Relaxed structures from a DFT study of interstitial H in amorphous Al-Sn-Zn oxide (Al:Sn:Zn = 1:2:4)

They can include metastable forms and reference structures, such as a clean host or a free molecule. Learned potentials proposed many of the starting structures, and made any amorphous part.

A periodic cell (Al10HO95Sn20Zn40, charge +1), relaxed in HSE06:
166
Lattice="12.6498 0 0 0 12.6498 0 0 0 12.6498" pbc="T T T"
O 7.438 5.993 0.037
O 12.113 0.616 0.083
O 10.11 8.104 0.14
O 5.352 11.044 0.088
Zn 5.562 3.111 0.264
O 2.041 6.071 0.296
O 5.469 1.221 0.496
O 4.829 6.87 0.598
O 12.465 3.703 0.71
O 2.947 9.272 0.691
Al 3.637 10.925 0.651
O 9.86 5.013 0.818
Sn 9.861 10.128 0.847
O 7.548 3.361 0.909
O 1.446 11.403 1.012
Sn 3.534 5.29 1.31
H 5.519 6.806 1.292
Sn 0.614 9.634 1.257
O 8.042 9.304 1.463
O 10.195 2.134 1.627
Zn 10.207 6.857 1.638
O 1.99 1.221 1.69
Zn 8.292 1.791 1.796
Zn 7.07 5.138 1.836
Zn 11.177 0.331 1.867
O 5.25 4.315 1.949
O 9.66 11.785 1.94
Zn 4.034 8.291 2.037
Zn 1.196 2.966 2.107
O 11.471 9.596 2.073
Sn 10.942 4.016 2.211
Zn 5.224 0.563 2.296
O 3.814 11.639 2.329
O 11.612 5.9 2.606
O 7.17 0.65 2.807
O 2.644 4.097 2.764
O 3.393 6.699 2.795
O 5.477 9.249 2.761
O 6.457 6.626 2.919
Sn 1.884 12.153 2.899
Sn 7.306 8.438 3.103
O 12.626 0.057 3.222
O 9.04 7.227 3.215
O 1.327 9.838 3.162
Zn 8.224 11.652 3.245
O 12.322 3.085 3.367
Zn 4.468 3.445 3.475
O 9.422 4.199 3.623
Zn 4.684 10.571 3.943
O 4.741 1.658 3.963
Zn 12.178 9.779 4.133
Zn 2.747 5.529 4.151
Zn 12.345 6.563 4.203
O 7.736 9.952 4.308
O 10.349 1.208 4.471
Sn 12.337 1.516 4.615
Sn 9.387 5.93 4.709
Zn 5.853 6.054 4.674
Zn 1.991 8.577 4.697
O 10.52 10.526 4.725
Zn 6.499 1.005 4.761
O 2.567 12.204 4.776
Zn 9.194 2.69 4.888
O 11.391 8.117 4.94
O 1.494 6.709 4.978
O 5.659 11.817 4.992
O 4.466 4.714 5.093
Zn 3.278 1.322 5.157
O 1.513 2.138 5.158
O 8.248 12.46 5.176
O 3.631 9.439 5.277
O 7.598 5.384 5.53
O 11.212 5.569 5.576
Sn 10.158 12.177 5.675
O 6.179 7.584 5.842
Al 10.04 9.122 5.769
O 7.461 2.392 5.892
O 0.818 9.739 5.9
O 9.075 7.558 5.998
O 12.194 12.574 5.961
Zn 2.454 10.829 6.131
Sn 7.127 11.007 6.085
O 9.569 3.771 6.52
O 12.055 2.449 6.551
Zn 4.807 8.679 6.586
O 8.954 10.382 6.741
Al 1.359 2.853 6.782
Al 4.262 4.274 6.827
Al 7.546 7.105 6.835
O 3.237 2.824 6.852
Zn 1.681 6.165 6.859
Zn 11.514 7.181 6.892
Sn 7.689 3.983 7.189
Sn 11.345 4.265 7.213
O 0.741 4.477 7.172
O 10.02 0.513 7.414
Zn 8.182 1.153 7.426
O 11.034 9.071 7.365
O 5.862 10.198 7.439
O 6.69 0.012 7.459
O 3.412 5.635 7.488
Sn 12.019 0.749 7.809
Sn 0.318 9.51 7.849
O 5.703 3.896 7.891
O 0.661 7.435 7.94
O 7.719 5.766 8.034
O 2.253 10.174 8.111
O 1.192 1.756 8.256
O 10.834 5.915 8.264
O 7.833 8.263 8.263
O 0.026 11.585 8.419
O 3.678 12.629 8.379
O 4.825 8.061 8.48
Zn 3.378 1.83 8.576
Zn 9.498 9.574 8.572
O 8.385 2.629 8.749
Sn 5.507 11.859 8.826
Zn 9.115 6.702 9.015
O 11.262 3.379 9.132
Zn 3.919 6.472 9.118
Zn 2.082 11.858 9.171
Zn 3.321 9.148 9.337
Sn 6.363 9.093 9.33
O 7.314 10.896 9.599
Al 5.482 4.042 9.732
Zn 1.031 6.447 9.687
O 10.085 11.084 9.678
O 11.441 0.952 9.776
Al 9.893 2.04 9.808
O 3.951 3.138 9.838
Zn 0.428 2.797 9.851
O 12.521 9.463 9.863
O 4.762 10.322 9.925
Zn 10.924 5.086 10.136
O 9.846 8.215 10.12
O 5.163 5.644 10.242
O 2.599 7.559 10.207
Zn 7.179 1.725 10.342
O 5.697 0.463 10.419
O 1.413 4.55 10.426
Sn 11.881 11.46 10.387
O 8.777 0.708 10.455
Al 8.651 11.609 10.516
O 9.146 5.631 10.698
O 1.09 11.993 10.814
O 6.676 3.473 10.945
O 12.139 6.39 10.972
Al 2.757 3.549 11.087
O 6.809 8.368 11.184
Sn 11.514 8.358 11.248
O 1.686 2.138 11.29
O 9.881 3.007 11.331
Zn 5.924 6.624 11.629
Zn 8.603 7.44 11.642
Al 5.06 0 11.993
Sn 8.512 4.345 12.078
Zn 2.367 7.777 12.108
O 11.424 10.377 12.095
O 8.567 10.844 12.081
O 3.327 12.323 12.179
Zn 0.466 5.21 12.315
Sn 1.467 0.513 12.451
Zn 11.238 2.301 12.523
O 3.759 3.921 12.459
O 0.484 8.309 12.509
Zn 6.886 9.939 12.594

A periodic cell (Al10HO95Sn20Zn40, charge -1), relaxed in r2SCAN:
166
Lattice="12.6498 0 0 0 12.6498 0 0 0 12.6498" pbc="T T T"
O 7.401 6.044 0.047
O 12.083 0.595 0.071
O 10.127 8.071 0.139
O 5.362 11.052 0.07
Zn 0.113 5.557 0.221
O 4.348 6.905 0.222
Zn 5.593 3.088 0.34
O 5.617 1.191 0.542
O 2.907 9.348 0.617
Al 3.633 10.976 0.637
O 12.417 3.672 0.789
O 9.857 5.006 0.812
Sn 9.939 10.069 0.875
O 7.518 3.425 0.982
O 1.445 11.446 1.004
Sn 3.473 5.242 1.155
Sn 0.836 9.537 1.231
O 8.065 9.276 1.487
O 10.156 2.097 1.625
Zn 10.151 6.822 1.63
O 1.971 1.277 1.747
Zn 8.244 1.83 1.824
Zn 6.909 5.29 1.814
Zn 4.142 8.139 1.809
Zn 11.178 0.321 1.861
O 5.182 4.405 1.983
O 11.626 9.538 2.041
O 9.713 11.719 1.981
Zn 1.215 3.034 2.207
Sn 10.913 3.967 2.22
O 2.729 6.882 2.209
Zn 5.221 0.568 2.328
O 11.804 5.912 2.324
O 3.831 11.661 2.329
O 5.418 9.193 2.695
O 7.188 0.643 2.839
O 2.647 4.226 2.824
Sn 1.877 12.146 2.92
O 6.446 6.615 3.092
Sn 7.272 8.412 3.126
O 12.601 0.049 3.232
O 9.082 7.201 3.22
O 1.398 9.921 3.19
Zn 8.238 11.651 3.243
O 12.302 3.119 3.438
Zn 4.471 3.549 3.579
O 9.438 4.194 3.64
O 4.738 1.672 3.924
Zn 2.807 5.947 3.898
Zn 4.669 10.536 3.904
Zn 12.307 6.594 4.043
Zn 12.185 9.798 4.048
O 7.703 9.97 4.282
O 10.333 1.194 4.481
Sn 12.333 1.503 4.637
H 4.016 6.687 4.695
Zn 1.981 8.633 4.731
O 10.523 10.514 4.695
Zn 6.473 1.024 4.776
Sn 9.343 5.912 4.759
Zn 5.659 6.111 4.823
O 2.584 12.235 4.8
Zn 9.195 2.674 4.914
O 1.384 6.798 4.92
O 11.42 8.134 4.895
O 5.632 11.806 4.973
Zn 3.317 1.351 5.176
O 1.524 2.122 5.157
O 8.229 12.453 5.184
O 4.968 4.324 5.279
O 3.636 9.484 5.302
O 11.238 5.582 5.493
O 7.579 5.449 5.615
Sn 10.142 12.149 5.694
Al 10.087 9.111 5.767
O 7.487 2.372 5.916
O 6.254 7.701 5.876
O 0.819 9.802 5.908
O 9.111 7.574 6.022
O 12.185 12.543 5.978
Sn 7.105 10.989 6.079
Zn 2.472 10.876 6.157
O 9.558 3.839 6.5
O 12.038 2.427 6.556
Zn 4.782 8.669 6.598
Zn 1.778 6.129 6.739
O 8.976 10.383 6.736
Al 1.395 2.835 6.785
Zn 11.627 7.165 6.808
O 3.25 2.746 6.908
Al 4.354 4.145 6.886
Al 7.577 7.116 6.864
O 0.763 4.478 7.036
Sn 7.657 3.997 7.214
Sn 11.373 4.276 7.176
O 10.007 0.498 7.441
Zn 8.175 1.148 7.439
O 3.49 5.577 7.411
O 11.066 9.049 7.363
O 6.677 0.018 7.455
O 5.847 10.204 7.467
Sn 12.018 0.732 7.831
O 0.723 7.407 7.871
Sn 0.361 9.486 7.858
O 5.739 3.8 8.038
O 7.747 5.785 8.093
O 2.299 10.182 8.123
O 1.182 1.722 8.254
O 10.917 5.931 8.256
O 7.872 8.288 8.295
O 3.672 0.029 8.417
O 0.04 11.563 8.449
O 4.82 8.037 8.486
Zn 9.533 9.55 8.579
Zn 3.343 1.878 8.733
O 8.403 2.616 8.765
Sn 5.495 11.868 8.843
Zn 9.195 6.688 9.015
O 11.224 3.35 9.093
Zn 3.905 6.406 9.078
Zn 2.1 11.864 9.181
Sn 6.359 9.086 9.347
Zn 3.308 9.103 9.376
Zn 1 6.332 9.621
O 7.31 10.909 9.637
O 10.112 11.057 9.7
O 11.441 0.936 9.805
Al 9.905 2.037 9.817
Zn 0.428 2.825 9.817
Al 5.44 4.03 9.848
O 3.874 3.211 9.949
O 1.451 4.49 9.941
O 12.602 9.429 9.89
O 4.74 10.315 9.943
O 2.558 7.493 10.145
O 9.905 8.2 10.12
Zn 10.939 5.013 10.169
O 5.207 5.682 10.232
Zn 7.203 1.741 10.316
O 5.711 0.498 10.423
Sn 11.918 11.452 10.426
O 8.791 0.698 10.48
Al 8.674 11.595 10.539
O 9.158 5.637 10.715
O 1.131 12.049 10.828
O 6.714 3.47 10.995
O 12.117 6.303 11.041
Al 2.586 3.829 11.198
O 6.826 8.393 11.219
O 9.89 3.027 11.337
Sn 11.593 8.292 11.264
O 1.56 2.308 11.397
Zn 8.599 7.455 11.611
Zn 5.835 6.685 11.708
Al 5.107 0.038 12.012
Sn 8.463 4.358 12.089
Zn 2.523 7.468 12.085
O 11.522 10.294 12.107
O 8.629 10.816 12.106
O 3.362 12.43 12.211
O 1.983 5.402 12.397
Sn 1.472 0.602 12.477
Zn 11.258 2.307 12.507
O 3.863 3.767 12.462
O 0.574 8.041 12.6
Zn 6.915 9.952 12.632

A periodic cell (Al10HO95Sn20Zn40, charge -1), relaxed in HSE06:
166
Lattice="12.6498 0 0 0 12.6498 0 0 0 12.6498" pbc="T T T"
Zn 0.129 5.438 0.049
O 7.405 6.041 0.041
O 12.093 0.62 0.097
O 10.14 8.08 0.145
O 5.351 11.055 0.072
O 4.356 6.901 0.211
Zn 5.599 3.086 0.316
O 5.593 1.189 0.535
O 2.908 9.357 0.632
Al 3.63 10.982 0.646
O 12.4 3.684 0.798
O 9.857 5 0.82
Sn 9.938 10.078 0.858
O 7.518 3.424 0.965
O 1.434 11.445 1.009
Sn 3.483 5.243 1.141
Sn 0.846 9.542 1.232
O 8.071 9.284 1.478
O 10.154 2.112 1.65
Zn 10.173 6.825 1.64
O 1.961 1.263 1.743
Zn 8.239 1.838 1.817
Zn 6.9 5.31 1.804
Zn 4.153 8.137 1.794
Zn 11.181 0.323 1.874
O 5.183 4.418 1.971
O 11.632 9.553 2.006
O 9.719 11.709 1.976
Zn 1.217 3.027 2.217
Sn 10.909 3.982 2.244
O 2.751 6.867 2.188
Zn 5.218 0.571 2.326
O 3.819 11.662 2.333
O 11.729 5.889 2.437
O 5.43 9.187 2.693
O 7.189 0.645 2.835
O 2.658 4.223 2.797
Sn 1.869 12.147 2.911
O 6.477 6.63 3.103
Sn 7.283 8.426 3.109
O 12.61 0.058 3.245
O 9.078 7.225 3.222
O 1.382 9.911 3.186
Zn 8.239 11.651 3.241
O 12.296 3.094 3.429
Zn 4.482 3.554 3.567
O 9.442 4.206 3.663
O 4.736 1.678 3.924
Zn 2.802 5.944 3.879
Zn 4.676 10.528 3.906
Zn 12.155 9.782 4.018
Zn 12.301 6.574 4.114
O 7.697 9.962 4.283
O 10.342 1.197 4.498
Sn 12.334 1.502 4.647
Sn 9.343 5.941 4.742
H 4.007 6.719 4.681
Zn 1.976 8.634 4.741
O 10.523 10.523 4.709
Zn 6.476 1.021 4.771
Zn 5.659 6.122 4.819
O 2.565 12.241 4.784
Zn 9.205 2.687 4.929
O 1.398 6.788 4.926
O 11.406 8.14 4.904
O 5.652 11.797 4.971
Zn 3.302 1.355 5.158
O 1.513 2.13 5.164
O 8.242 12.447 5.184
O 4.952 4.341 5.273
O 3.636 9.489 5.308
O 11.196 5.583 5.541
O 7.617 5.439 5.624
Sn 10.149 12.156 5.692
Al 10.084 9.12 5.775
O 7.483 2.376 5.92
O 6.255 7.671 5.901
O 0.82 9.792 5.922
O 9.113 7.579 6.027
O 12.182 12.553 5.983
Zn 2.459 10.875 6.143
Sn 7.119 10.994 6.078
O 12.037 2.423 6.567
O 9.564 3.777 6.553
Zn 4.804 8.679 6.593
Zn 1.763 6.121 6.749
O 8.971 10.381 6.732
Al 1.383 2.834 6.792
Zn 11.584 7.166 6.847
O 3.242 2.756 6.904
Al 4.351 4.153 6.881
Al 7.586 7.099 6.868
O 0.742 4.471 7.048
Sn 7.666 3.99 7.216
Sn 11.361 4.263 7.195
O 10.012 0.484 7.434
Zn 8.181 1.149 7.434
O 3.482 5.574 7.414
O 11.067 9.056 7.368
O 6.686 0.006 7.463
O 5.875 10.205 7.463
Sn 12.011 0.731 7.83
O 0.707 7.409 7.872
Sn 0.36 9.483 7.857
O 5.743 3.802 8.024
O 7.747 5.768 8.091
O 2.282 10.184 8.137
O 1.177 1.713 8.249
O 10.895 5.91 8.269
O 7.875 8.272 8.306
O 3.69 0.023 8.442
O 0.033 11.565 8.441
O 4.832 8.055 8.489
Zn 9.532 9.551 8.581
Zn 3.365 1.879 8.709
O 8.396 2.602 8.773
Sn 5.511 11.865 8.847
Zn 9.175 6.689 9.029
O 11.229 3.346 9.109
Zn 3.932 6.417 9.067
Zn 2.096 11.868 9.186
Sn 6.37 9.091 9.338
Zn 3.321 9.109 9.366
Zn 1.018 6.34 9.623
O 7.319 10.904 9.635
O 10.107 11.062 9.695
O 11.433 0.927 9.792
Al 9.901 2.033 9.822
Zn 0.444 2.812 9.813
Al 5.451 4.031 9.837
O 3.888 3.21 9.938
O 12.585 9.432 9.879
O 4.763 10.316 9.929
O 1.445 4.486 9.965
O 2.574 7.494 10.138
O 9.913 8.198 10.133
Zn 10.92 5.022 10.153
O 5.225 5.679 10.217
Zn 7.206 1.736 10.328
O 5.719 0.482 10.429
Sn 11.913 11.442 10.399
O 8.796 0.696 10.494
Al 8.677 11.597 10.538
O 9.153 5.636 10.728
O 1.104 12.06 10.828
O 6.715 3.471 10.991
O 12.113 6.323 11.02
Al 2.608 3.814 11.185
O 6.829 8.396 11.203
O 9.875 3.025 11.342
Sn 11.59 8.313 11.268
O 1.576 2.301 11.403
Zn 8.607 7.46 11.623
Zn 5.842 6.686 11.693
Al 5.09 0.033 12.01
Sn 8.469 4.362 12.097
Zn 2.527 7.471 12.081
O 11.489 10.309 12.077
O 8.626 10.825 12.105
O 3.346 12.422 12.211
O 2.012 5.409 12.38
Sn 1.461 0.6 12.478
Zn 11.225 2.306 12.535
O 3.87 3.774 12.455
O 0.582 8.098 12.566
Zn 6.914 9.961 12.615

A periodic cell (Al10HO95Sn20Zn40, charge -1), relaxed in r2SCAN:
166
Lattice="12.6498 0 0 0 12.6498 0 0 0 12.6498" pbc="T T T"
O 12.097 0.574 0.128
O 7.422 6.028 0.078
O 10.145 8.083 0.183
O 5.356 10.99 0.157
Zn 5.595 3.068 0.295
O 1.826 6.001 0.439
O 4.405 6.898 0.35
O 5.504 1.189 0.533
O 12.424 3.682 0.764
O 9.899 5.011 0.806
Al 3.635 10.873 0.774
O 2.984 9.206 0.9
Sn 9.915 10.124 0.884
O 7.536 3.405 0.977
O 1.51 11.334 1.089
Sn 3.534 5.23 1.166
Sn 0.878 9.374 1.439
O 8.055 9.309 1.504
O 10.16 2.085 1.639
Zn 10.068 6.834 1.637
H 1.076 6.848 1.651
O 1.98 1.248 1.76
Zn 6.893 5.266 1.824
Zn 11.184 0.29 1.914
Zn 8.255 1.837 1.872
O 5.193 4.28 1.924
O 11.609 9.689 2.04
O 9.648 11.783 1.98
Zn 1.218 3.021 2.173
Zn 4.245 7.852 2.171
Sn 10.862 3.953 2.256
Zn 5.175 0.63 2.354
O 0.931 7.494 2.398
O 3.852 11.688 2.413
O 2.583 4.309 2.775
O 5.415 9.23 2.771
O 7.146 0.682 2.86
O 11.183 5.872 2.963
O 6.304 6.667 2.991
Sn 1.881 12.127 2.991
O 8.93 7.255 3.196
Sn 7.251 8.462 3.152
O 12.611 0.072 3.267
Zn 8.209 11.693 3.268
O 12.308 3.112 3.395
O 1.389 10.058 3.354
Zn 2.744 6.386 3.478
Zn 4.332 3.628 3.587
O 9.332 4.102 3.651
O 4.726 1.775 3.944
Zn 12.498 6.794 4.031
Zn 12.165 9.917 4.046
Zn 4.697 10.588 3.966
O 7.676 10.034 4.315
O 10.35 1.214 4.502
Sn 12.344 1.538 4.649
Sn 9.58 5.945 4.599
O 10.505 10.569 4.698
Zn 6.453 1.077 4.79
Zn 5.967 6.011 4.773
Zn 2.001 8.748 4.812
Zn 9.168 2.659 4.942
O 11.493 8.21 4.902
O 2.587 12.282 4.883
O 1.632 6.826 4.969
O 5.626 11.884 5.039
Zn 3.312 1.388 5.172
O 1.529 2.197 5.158
O 4.816 4.574 5.219
O 8.231 12.524 5.217
O 3.696 9.527 5.385
O 7.776 5.467 5.572
O 11.332 5.608 5.632
Sn 10.14 12.189 5.73
O 6.293 7.645 5.829
Al 10.133 9.148 5.767
O 7.45 2.412 5.951
O 9.197 7.601 5.953
O 0.867 9.876 5.986
O 12.192 12.576 5.99
Sn 7.123 11.047 6.105
Zn 2.549 10.93 6.263
O 12.104 2.469 6.586
O 9.626 3.708 6.581
Zn 4.862 8.649 6.606
O 9.005 10.44 6.744
Al 1.404 2.881 6.804
Zn 1.802 6.14 6.767
Al 7.684 7.105 6.78
O 3.288 2.797 6.866
Al 4.367 4.225 6.869
Zn 11.607 7.182 6.874
Sn 7.742 4.024 7.219
Sn 11.396 4.3 7.239
O 0.81 4.503 7.236
O 11.084 9.068 7.367
O 6.694 0.035 7.519
O 10.031 0.57 7.467
Zn 8.178 1.184 7.473
O 3.484 5.584 7.51
O 5.891 10.192 7.473
Sn 12.052 0.758 7.834
O 0.748 7.414 7.909
Sn 0.38 9.504 7.881
O 5.773 3.862 7.981
O 7.759 5.814 8.065
O 7.925 8.296 8.24
O 2.323 10.151 8.207
O 1.234 1.769 8.282
O 10.871 5.95 8.304
O 3.682 12.579 8.403
O 4.88 8.011 8.488
O 0.084 11.611 8.456
Zn 3.382 1.78 8.573
Zn 9.557 9.569 8.577
O 8.394 2.645 8.816
Sn 5.524 11.824 8.877
Zn 9.164 6.737 9.041
Zn 3.975 6.411 9.143
O 11.263 3.388 9.164
Sn 6.417 9.053 9.342
Zn 2.124 11.814 9.275
Zn 3.359 9.07 9.403
O 7.335 10.882 9.628
O 10.094 11.119 9.627
Zn 1.053 6.422 9.662
O 11.48 0.982 9.824
Al 9.898 2.052 9.833
O 3.961 3.094 9.831
Al 5.502 4.013 9.79
O 12.527 9.464 9.846
Zn 0.373 2.697 9.918
O 4.793 10.265 9.973
Zn 10.914 5.083 10.161
O 2.644 7.464 10.232
O 9.887 8.225 10.161
O 5.235 5.627 10.292
Zn 7.19 1.689 10.382
O 1.399 4.489 10.449
Sn 11.891 11.45 10.404
O 5.705 0.428 10.478
O 8.801 0.696 10.486
Al 8.679 11.59 10.538
O 9.133 5.634 10.723
O 1.106 11.951 10.877
O 6.671 3.421 11.022
O 12.158 6.367 10.96
Al 2.732 3.445 11.056
O 6.841 8.351 11.217
O 1.663 2.056 11.32
Sn 11.59 8.364 11.293
O 9.886 3.004 11.371
Zn 8.621 7.461 11.65
Zn 5.844 6.676 11.758
O 11.338 10.362 12.032
Sn 8.492 4.351 12.116
O 8.578 10.833 12.106
Al 5.075 12.594 12.059
Zn 0.405 5.082 12.222
Zn 2.574 7.664 12.186
O 3.349 12.279 12.247
O 3.738 3.821 12.414
O 0.652 8.429 12.361
Sn 1.472 0.434 12.547
Zn 11.231 2.258 12.551
Zn 6.91 9.928 12.646

A periodic cell (Al10HO95Sn20Zn40, charge -1), relaxed in HSE06:
166
Lattice="12.6498 0 0 0 12.6498 0 0 0 12.6498" pbc="T T T"
O 12.106 0.592 0.143
O 7.425 6.022 0.063
O 10.152 8.09 0.184
O 5.341 10.991 0.157
Zn 5.591 3.065 0.274
O 4.412 6.885 0.351
O 5.482 1.187 0.528
O 1.834 6.016 0.46
O 12.411 3.699 0.778
O 9.884 5.002 0.829
Al 3.622 10.88 0.776
O 2.978 9.213 0.898
Sn 9.913 10.129 0.866
O 7.534 3.398 0.951
O 1.508 11.333 1.086
Sn 3.536 5.229 1.16
Sn 0.878 9.381 1.431
O 8.063 9.309 1.495
Zn 10.073 6.831 1.641
O 10.158 2.096 1.657
H 1.092 6.873 1.662
O 1.968 1.231 1.756
Zn 6.88 5.281 1.803
Zn 11.185 0.29 1.916
Zn 8.248 1.839 1.855
O 5.195 4.286 1.906
O 11.61 9.707 2.006
O 9.654 11.769 1.974
Zn 1.212 3.013 2.176
Zn 4.25 7.859 2.159
Sn 10.862 3.955 2.271
Zn 5.174 0.626 2.352
O 0.912 7.523 2.389
O 3.84 11.684 2.414
O 2.597 4.297 2.757
O 5.435 9.219 2.773
O 7.149 0.681 2.856
O 11.185 5.865 2.971
O 6.345 6.672 3.005
Sn 1.871 12.122 2.982
Sn 7.269 8.466 3.14
O 8.946 7.268 3.209
O 12.616 0.083 3.275
O 1.368 10.068 3.345
Zn 8.212 11.69 3.268
O 12.3 3.097 3.398
Zn 2.769 6.342 3.512
Zn 4.356 3.629 3.576
O 9.35 4.113 3.668
O 4.727 1.774 3.947
Zn 12.498 6.803 4.027
Zn 12.127 9.909 4
Zn 4.7 10.578 3.963
O 7.679 10.02 4.315
O 10.356 1.216 4.521
Sn 9.585 5.955 4.602
Sn 12.341 1.535 4.658
O 10.502 10.577 4.712
Zn 6.459 1.067 4.786
Zn 5.993 6.009 4.782
Zn 1.985 8.75 4.804
O 11.482 8.217 4.893
O 2.576 12.284 4.864
Zn 9.182 2.673 4.961
O 1.628 6.822 4.968
O 5.648 11.867 5.034
Zn 3.296 1.391 5.156
O 1.514 2.196 5.167
O 4.809 4.585 5.216
O 8.242 12.514 5.218
O 3.69 9.519 5.38
O 7.8 5.461 5.581
O 11.309 5.607 5.649
Sn 10.145 12.193 5.731
Al 10.133 9.153 5.771
O 6.3 7.625 5.854
O 7.455 2.416 5.959
O 9.206 7.599 5.964
O 0.869 9.865 6
O 12.185 12.585 5.996
Sn 7.136 11.044 6.104
Zn 2.536 10.921 6.242
O 12.094 2.465 6.596
O 9.626 3.696 6.613
Zn 4.881 8.658 6.599
O 9.003 10.435 6.74
Al 1.39 2.877 6.808
Zn 1.786 6.134 6.771
Al 7.695 7.096 6.788
O 3.278 2.803 6.861
Al 4.36 4.23 6.864
Zn 11.586 7.182 6.884
Sn 7.745 4.017 7.227
Sn 11.389 4.295 7.248
O 0.792 4.496 7.232
O 11.09 9.07 7.366
O 6.7 0.021 7.523
O 10.033 0.554 7.462
Zn 8.181 1.18 7.473
O 3.476 5.582 7.506
O 5.913 10.193 7.468
Sn 12.043 0.758 7.834
O 0.739 7.419 7.912
Sn 0.38 9.501 7.882
O 5.771 3.864 7.973
O 7.763 5.8 8.063
O 2.309 10.154 8.22
O 1.226 1.762 8.277
O 10.87 5.938 8.308
O 7.928 8.281 8.254
O 3.699 12.582 8.433
O 4.887 8.027 8.49
O 0.074 11.613 8.451
Zn 3.387 1.786 8.559
Zn 9.559 9.566 8.575
O 8.39 2.637 8.817
Sn 5.537 11.823 8.88
Zn 9.162 6.726 9.048
Zn 3.99 6.42 9.13
O 11.264 3.391 9.173
Sn 6.425 9.058 9.333
Zn 2.119 11.818 9.275
Zn 3.37 9.076 9.394
O 7.344 10.876 9.625
O 10.093 11.119 9.628
Zn 1.053 6.448 9.68
O 11.472 0.979 9.81
Al 9.897 2.053 9.838
O 3.957 3.095 9.832
Al 5.497 4.012 9.784
O 12.516 9.465 9.838
Zn 0.382 2.696 9.909
O 4.813 10.266 9.959
Zn 10.922 5.093 10.161
O 2.656 7.468 10.233
O 9.898 8.218 10.167
O 5.237 5.623 10.28
Zn 7.191 1.687 10.391
Sn 11.889 11.44 10.384
O 5.715 0.41 10.485
O 8.803 0.695 10.488
O 1.395 4.483 10.465
Al 8.681 11.592 10.536
O 9.142 5.629 10.735
O 1.083 11.963 10.875
O 6.664 3.421 11.012
O 12.161 6.381 10.971
Al 2.729 3.441 11.057
O 6.841 8.353 11.201
O 1.667 2.05 11.327
Sn 11.587 8.373 11.296
O 9.875 2.999 11.377
Zn 8.627 7.464 11.648
Zn 5.846 6.676 11.743
O 11.32 10.367 12.01
Sn 8.501 4.353 12.121
O 8.575 10.842 12.105
Al 5.061 12.59 12.057
Zn 0.422 5.092 12.236
Zn 2.573 7.668 12.189
O 3.335 12.275 12.242
O 3.729 3.83 12.41
O 0.646 8.453 12.354
Sn 1.464 0.432 12.546
Zn 11.224 2.269 12.573
Zn 6.905 9.935 12.636
